Computed values

Al2O3 film on the As-terminated GaAs(001) substrate, As atom (bonded to 1 As at 2.48 Å, 2 Ga at 2.49 to 2.52 Å and 1 Al at 2.77 Å; 0.0 Å from the defect's centre; 1.0 Å into the GaAs from the interface) at an As dangling bond (backed by two Ga and one Al) (charge +1; 1.0 Å into the GaAs from the interface) in a stack | PBEsol ΔSCF on HSE06 geometries (remark: atoms' shifts narrowly missed their lab check; one small model of the interface) | As 3d core-level shift relative to the same atom in the defect-free structure: 0.40 eV | As 3d chemical shift due to initial-state effects, relative to the same atom in the defect-free system: 0.68 eV | As 3d chemical shift due to final-state effects, relative to the same atom in the defect-free system: -0.28 eV
zinc-blende AlAs (No. 216), Ti(Al), charge +1, atom: As with 1 Ti at 2.47 Å and 3 Al at 2.49 to 2.50 Å, 2.5 Å from the defect | PBEsol ΔSCF on r2SCAN geometries (remark: such values missed their lab check; one k-point can split like atoms by about 0.3 eV) | change in arsenic 3d binding energy from its perfect-crystal value: 0.31 eV